According to HSE06, Co_Zr in baddeleyite (zirconia) (charge 0, spin 5/2, about C1 symmetry, nucleus: Co with 6 O at 1.84 to 2.15 Å, part of the defect and with the most spin) (remark: not checked against measurements) has a quadrupolar coupling constant CQ of ⁵⁹Co of 154 MHz and an asymmetry parameter of the electric-field-gradient (EFG) tensor of 0.21.

According to r2SCAN on HSE06 geometries, Co_La in A-lanthanum oxide (charge -2, spin 1, about C1 symmetry, nucleus: Co with 3 O at 1.91 to 2.29 Å and 2 La at 3.08 to 3.10 Å, part of the defect and with the most spin) (remark: not checked against measurements) has a quadrupolar coupling constant CQ of ⁵⁹Co of 106 MHz.

According to DD-PBE0 on HSE06 geometries, Co on Si's site in Si2N2O (space group Cmc21) (charge 0, spin 5/2, about C1 symmetry, nucleus: Co with 1 O at 1.78 Å and 3 N at 1.81 to 1.84 Å, part of the defect and with the most spin) (remark: not checked against measurements) has a quadrupolar coupling constant CQ of ⁵⁹Co of 50.7 MHz.